DFT results

Task: estimate the r2SCAN+rVV10 result for hexagonal BP (P63/mmc).
Answer: elastic tensor component C44 7.36 GPa and Hill-averaged Poisson ratio 0.223
Measurements on BP (F-43m) find a Poisson's ratio of 0.19.

Q: What does LDA give for L12 LaPd3 (Pm-3m) (remark: doubtful: it includes the strain energy of another functional's geometry)?
A: The formation energy per atom is -0.8 eV per atom.

Q: What does LDA give for orthorhombic CuInPI (I212121)?
A: The formation energy per atom is -0.2 eV per atom.

Q: What does r2SCAN give for cubic MnSe (Fm-3m) (remark: not the ground state)?
A: The magnetization M is 2.5 Bohr magnetons per atom.